Calculated properties

GLLB-SC gives wurtzite gallium(III) phosphide an effective mass of electrons of 0.19 m_e. Experimentally, GaP (F-43m) has an electron mass of 0.25 m_e (n-type, cyclotron mass, B along [100], pulsed-field cyclotron resonance).

PET-OMAD-S (machine-learned potential) gives Ti₂NbCo₄Ge₄ (#71) (+1.5% (010) biaxial strain) an elastic strain energy of 5.954 meV per atom and a mean in-plane stress σ∥ (positive = tensile) of 4.595 GPa.

SevenNet-0 (machine-learned potential) gives PtCuO₂ (#10) (remark: without LO-TO splitting) a highest Γ-point phonon frequency of 553 cm^-1.

vdW-DF3-opt2 gives K₅H₄Br (#166) a formation enthalpy of -0.6 eV/atom.